DFT results

We ran r2SCAN on Cu2Mg6La (P4/mmm) and found that its avg. Bader charge (La) is 1.43 e, its avg. Bader charge (Mg) is 0.52 e and its avg. Bader charge (Cu) is -2.29 e.

We ran r2SCAN on GaSc6P2Se3 (C2/m) and found that its avg. Bader charge (Sc) is 1.63 e, its avg. Bader charge (Ga) is -1.76 e, its avg. Bader charge (P) is -1.89 e and its avg. Bader charge (Se) is -1.42 e.

When CeNpS4 (P4/mmm) is calculated with r2SCAN, the avg. Bader charge (Ce) is 1.99 e, the avg. Bader charge (Np) is 2.08 e and the avg. Bader charge (S) is -1.02 e.

When LaPtBi (lanthanum platinum bismuthide) (P6_3mc) is calculated with r2SCAN+rVV10, the avg. Bader charge (La) is 1.59 e, the avg. Bader charge (Pt) is -1.26 e and the avg. Bader charge (Bi) is -0.33 e.

We ran r2SCAN on MnMg14Y (Amm2) and found that its avg. Bader charge (Mg) is 0.23 e and its avg. Bader charge (Mn) is -3.31 e.

We ran r2SCAN+rVV10 on C14H8ClCrHgNO3 (P2_1) and found that its avg. Bader charge (Cl) is -0.52 e.

When Hf4IrPd (P4/mcc) is calculated with r2SCAN, the avg. Bader charge (Hf) is 1.04 e, the avg. Bader charge (Ir) is -2.39 e and the avg. Bader charge (Pd) is -1.75 e.

When ZnNi3B4O10 (P1) is calculated with r2SCAN+U, the avg. Bader charge (Zn) is 1.42 e, the avg. Bader charge (Ni) is 1.39 e, the avg. Bader charge (B) is 2.42 e and the avg. Bader charge (O) is -1.53 e.